Computed values

When YScAlN3 [P3m1] is calculated with r2SCAN meta-GGA, the electron band mass is 0.31 mₑ.

We ran DFT (PBEsol) on orthorhombic lead zirconate titanate 50/50 (Pb$_{2}$ZrTiO$_{6}$) [Amm2] (under uniaxial strain of +1% in the [100] direction) (remark: doubtful) and found that its electron band mass is 0.46 mₑ.

We ran DFT (PBEsol) on Y2ScInN4 [R3m] (-2.4% biaxial strain in the (11-20) plane) and found that its electron band mass is 0.35 mₑ.

We ran r2SCAN meta-GGA on monoclinic ordered Ge$_{1.5}$Si$_{1.5}$N$_{4}$ [Pm] ((001) plane strained biaxially by -0.75%) and found that its electron band mass is 0.37 mₑ.

We ran SCAN on orthorhombic HfZr$_{2}$TiO$_{8}$ (hafnium zirconium titanium oxide) [Amm2] (remark: doubtful) and found that its electron band mass is 2.69 mₑ.

We ran DFT-LDA on 2H-WTe2 [P63/mmc] and found that its electron band mass is 0.46 mₑ.

When orthorhombic strontium tin oxide [Pnma] (under uniaxial strain of -1% in the [010] direction) is calculated with DFT (PBE), the electron band mass is 0.40 mₑ.

When orthorhombic Al1 B1 N2 [Pmm2] is calculated with rev-vdW-DF2, the electron band mass is 0.48 mₑ.